DFT results

Compound, Space group, System, Functional, Remark, Result
CrVO4-type PVO₄, No. 63, spins antiparallel between neighbouring (001) planes, DFT-LDA, doubtful: it includes the strain energy of another functional's geometry, energy relative to the ferromagnetic start -19.75 meV per V atom
AuAg₉In₂, No. 123, "under biaxial strain of +2.4% in the (100) plane, other dimensions fixed", MACE-MPA-0 (machine-learned potential), -, "energy relative to the unstrained cell 9.770 meV/atom; mean in-plane stress, positive in tension 3.249 GPa"